Simulation summary

Task: estimate the r²SCAN+rVV10 result for orthorhombic ordered TlI₀.₂₅Cl₀.₇₅ [Cmmm].
Answer: formation energy relative to the convex hull 50 meV atom⁻¹, E_coh 2.89 eV/atom, density 6.30 g cm⁻³ and formation enthalpy with spin-orbit coupling -0.955 eV/atom